Calculated properties

Q: What does optB88-vdW on rev-vdW-DF2 geometries give for an ordered monolayer of the alkene C14H28 (Ge-H* + R-CH=CH2 → Ge-CH2CH2R*, R = dodecyl) on Ge(111) surface whose outermost atoms are each bonded to one terminal H (3.61 molecules per square nanometre, with 1 in the computational cell) (remark: this kind of calculation missed its lab check; such changes were mostly too negative)?
A: The work function change upon coating (vacuum level shift, no band bending) is -0.74 eV.